Calculations on a neutral oxygen interstitial (O(i)) in W2MnB2 (space group P4/mbm) (periodic cell with 30 atoms) with HSEsol (remark: not the ground state; doubtful: the result may have an error that comes from the set-up or the analysis) yield a largest spin moment on one atom of 3.199 μB.
Calculations on the (110) surface of CmO2 (space group Fm-3m) (9.5 Å film) with PBEsol+SOC yield a largest spin moment on one atom of 5.783 μB and a largest orbital moment on one atom, in size of 0.584 μB.
With PBEsol, we obtain for CsMnAs (space group P4/nmm) a largest spin moment on one atom of 3.294 μB.
Calculations on the (0001) surface of FeCuO3 (space group R-3) (13.6 Å film) with r2SCAN (remark: not the ground state) yield a largest spin moment on one atom of 1.995 μB.
Calculations on the (100) surface of LiFeCl4 (space group I-4) (11.1 Å film) with r2SCAN yield a largest spin moment on one atom of 3.906 μB.
Calculations on UPd2S4 (space group C2/c) with PBEsol (remark: doubtful: the moment doesn't fit the electron count, so bands are partly filled on this k-mesh) yield a largest spin moment on one atom of 1.846 μB.
Calculations on a free-standing 2D crystal of VSnPt2Se8 (space group C2/m) (2-layer) with BEEF-vdW yield a largest spin moment on one atom of 1.171 μB.
With PBE0-1/3, we obtain for Li substituting for Mo (site 1 of 2) in α-NiMoO4 (space group C2/m) (1 in 4) (remark: doubtful) a largest spin moment on one atom of 1.737 μB.
Calculations on a nitrogen dopant on an oxygen site (NO) in K4IrO4 (space group C2/m) (1 out of 16) with r2SCAN (remark: doubtful: two programs disagree under PBEsol) yield a largest spin moment on one atom of 1.357 μB.
With r2SCAN, we obtain for a fluorine dopant on an oxygen site (F(O)) (site 1 of 4) in pseudolyonsite (copper(II) orthovanadate) (1 out of 16) (remark: not the ground state) a largest spin moment on one atom of 0.655 μB.
With PBEsol, we obtain for CsGdSe2 (space group R-3m) a largest spin moment on one atom of 6.939 μB.
Calculations on ScNiF5 (space group C2/c) with WC (remark: not the ground state) yield a largest spin moment on one atom of 1.681 μB.